Q: What does GLLB-SC give for Cd$_{4}$HgSeTe$_{4}$ (space group #82)?
A: The m$_{h}$* (harmonic average over directions) is 0.149 m0.

Q: What does PET-OMat-S+D3(BJ) (machine-learned potential) give for MgCdZnS$_{3}$(100) (space group #44) (thickness t = 7.9 Å)?
A: The surface energy σ is 0.6 J m⁻².

Q: What does SOGGA give for the neutral point defect $\mathrm{v_{Sn}}$ in Ni$_{9}$InSn$_{2}$ (space group #123) (48-site supercell)?
A: The density of electronic states g(E) within roughly 0.4 eV on either side of the Fermi level is 1.143 states/eV per atom, the spin polarization around the Fermi energy is -21.88 %, the net spin magnetic moment per cell is 6.273 Bohr magnetons and the largest local spin magnetic moment μ$_{spin}$ is 0.342 Bohr magnetons.

Task: estimate the DFT-PBEsol result for MnCr3Pt12 (space group Im-3m).
Answer: net spin moment 0.8 Bohr magnetons per atom

Q: What does DFT-r2SCAN give for the neutral point defect $\mathrm{v_{Ta}}$ (site 2 of 3) in Ta$_{3}$Mo (space group #139) (32-atom supercell, Mo-rich conditions)?
A: The defect formation energy is 3.8 eV.

Task: estimate the DFT-PBEsol result for the neutral point defect $\mathrm{Cu_{Co}}$ in CoAgCu (space group #12) (36-site supercell).
Answer: average outward displacement of the defect's nearest neighbors 0.023 Å and maximum displacement of a host atom from its unrelaxed position 0.099 Å

Q: What does mTASK give for a freestanding sheet of InClBr$_{2}$ (space group #1) (2-layer slab)?
A: The calculated smallest direct gap is 4.682 eV.

Task: estimate the MS-PBEl result for TiVS4 (space group I41md) (remark: doubtful: it includes the strain energy of another functional's geometry).
Answer: ΔH$_{mix}$ relative to TiS$_{2}$ (P42/mnm) and VS$_{2}$ (P42/mnm) 22.66 meV per atom